First-principles data

Within DFT (r2SCAN), a (110)-oriented film of Al2CuCo (about 10 Å thick, with Ni for the outermost Al) is found to have a net spin moment of 0.41 Bohr magnetons per atom.
A neutral vacancy on the lithium sublattice (VLi) (2-fold site) in LiH2OBr (space group Cmcm, #63) (40-atom cell, from the pure elements) was studied in WC (remark: doubtful: it includes the strain energy of another functional's geometry), where its defect formation enthalpy ΔH_f equals 4.77 eV.